At the RPBE//rev-vdW-DF2 level, the reaction MoH2Cp2* → MoHCp2* + H* on Mo(111) (remark: it probably has a faster way to split) shows an energy of the transition state relative to the gas-phase reactant of -2.77 eV.

According to r²SCAN on HSE06 geometries, niobium on the zirconium site next to yttrium on the zirconium site (Nb_Zr–Y_Zr) in monoclinic zirconium(IV) oxide (+1 charge state, S = 1/2, symmetry close to C1) has a net spin on all the Nb atoms of 0.00 electrons, a net spin on all the O atoms of 1.05 electrons, a net spin on all the Y atoms of -0.01 electrons and a net spin on all the Zr atoms of -0.05 electrons.

At the binary-encounter-Bethe (BEB) theory on G0W0 levels//ωB97X-D3(BJ) level, gaseous PtS (name: platinum monosulfide) (remark: not checked against measurements) shows a total electron-impact ionization cross section at 10 eV of 0.313 Å², a total electron-impact ionization cross section at 12 eV of 1.39 Å², a total electron-impact ionization cross section at 15 eV of 3.29 Å², a total electron-impact ionization cross section at 20 eV of 5.87 Å², a total electron-impact ionization cross section at 30 eV of 8.97 Å² and a total electron-impact ionization cross section at 50 eV of 11.1 Å².

According to PBEsol ΔSCF on r²SCAN geometries, lanthanum on the zirconium site next to phosphorus on the silicon site (La_Zr–P_Si) in zircon-type ZrSiO4 (charge -2, atom: O with 1 P at 1.57 Å, 1 Zr at 2.25 Å and 1 La at 2.35 Å, 1.5 Å from the defect) (remark: such values missed their lab check) has a core-level O 1s binding-energy shift (relative to the perfect crystal) of -0.46 eV.

According to rev-vdW-DF2, the reaction AlClI3* → AlClI2* + I* on Al-terminated D023-ZrAl3(110) (remark: this method missed its lab check; an earlier saddle may be higher) has an activation barrier from the adsorbed reactant of 0.02 eV.

According to rev-vdW-DF2, an ordered monolayer of the phosphonic acid C4H11O3P (R-PO(OH)2 → RPO3H* + ½ H2, R = butyl) on bare (001) facet of the β polymorph of Mo2N (3.69 × 10¹⁴ molecules/cm², 2 per cell) (remark: r2SCAN+rVV10's magnetism here may be an artefact; protons moved, so the layer isn't quite the equation's product) has a number of gauche bonds in the tails of 0 per cell, a mean number of bonds to the surface of 3 per molecule and a mean bond length from the molecule's O to the surface's Mo of 2.17 Å.

At the LAK ΔSCF on r²SCAN geometries level, an O atom (neighbours Ga at 1.89 Å (which has 4 O), Ga at 1.93 Å (4 O), Ga at 1.98 Å (4 O); 2.02 Å from the defect) at an O vacancy (charge +2; the missing O was bonded to 3 Ga; nearest metals Ga at 2.3 Å, Ga at 2.3 Å, Ga at 2.5 Å, Ga at 3.1 Å and Ga at 3.1 Å) in a-Ga2O3 (remark: not checked against measurements; a learned potential made the glass; without the cell's charged background, about 0.2 eV higher per unit of positive charge) shows a core-level O 1s binding-energy shift (relative to its element's mean in the defect-free film) of 0.56 eV.

According to G0W0 from r²SCAN + r²SCAN relaxation energies, a fluorine interstitial defect (F_i) in hexagonal germanium(IV) oxide (remark: a lower state may be missing; the host's gap may be too narrow; not converged with the cell's size; not checked against measurements) has a transition level above valence band (0/-1) of 2.32 eV.